Calculated properties

Task: estimate the DFT-r2SCAN result for LaRh2Si2 (I4/mmm, No. 139).
Answer: density 7.55 g/cm³, energy above competing phases -63 meV/atom, cohesive energy 5.96 eV/atom and states at Fermi level 0.50 per eV per atom